Calculated properties

compound, symmetry, theory, result
YCu12, I4/mmm, r²SCAN, energy width ΔE of the hyperbolic window 0.00 eV; absorptive part ε_2 of the interband dielectric function averaged from 800 to 2500 nm 56
LaBTeO5, Pbca, r²SCAN+SOC, VB spin splitting 0.00 meV; valence-band linear Rashba/Dresselhaus spin-splitting coefficient 0.00 eV Å; CB spin splitting 0.00 meV; CB spin-splitting coefficient α 0.00 eV Å
C2H5ClZn, Pbca, r²SCAN+rVV10, hole density-of-states effective mass 13 m₀; 300 K effective density of valence-band states N_V 1.2e+21 cm^-3; ΔE(VB1–VB2) 0.00 eV
Y2AlSn2, Immm, r²SCAN, "ħω_p 4.30 eV; √⟨v_F²⟩ 6.07 ×10⁵ m/s; λ × ρ_0 17.1 ×10⁻¹⁶ Ω m²; ħω_p,min 3.05 eV; maximum plasma frequency 5.35 eV; ρλ along the most favorable axis 12.6 ×10⁻¹⁶ Ω m²"
Sr3NF3, Pm-3m, r²SCAN, rigidity modulus 42.0 GPa; Young's modulus of elasticity 104 GPa; Poisson's ratio (μ) 0.23; density ρ 4.07 g/cm³; bulk modulus (K) 64.7 GPa; elastic anisotropy index Aᵁ 0.36
SrAgSn2, Cmcm, r²SCAN, per-atom electron population of the occupied Ag(4d) states 9.8; E_F-referenced center of mass of the occupied Ag 4d partial DOS -5.19 eV; per-atom electron population of the occupied Sn(5s) states 1.6; E_F-referenced center of mass of the occupied Sn 5s partial DOS -7.28 eV; per-atom electron population of the occupied Sn(5p) states 3.1; E_F-referenced center of mass of the occupied Sn 5p partial DOS -2.64 eV
Ca4Ga2Ge5, P2/m, r²SCAN, formation energy per atom -0.57 eV atom⁻¹
Y4AlTe3, Cmmm, r²SCAN+rVV10, D(E_F) 0.43 per eV per atom